First-principles data

1. SbTe5 (P2/m, #10), Sn on the Sb site, 1/4 substitution: PET-OMat-S (machine-learned potential) substitution energy -0.26 eV
2. linzhiite (FeSi2): SCAN density of states within about 0.4 eV of the Fermi energy 0.379 states/eV per atom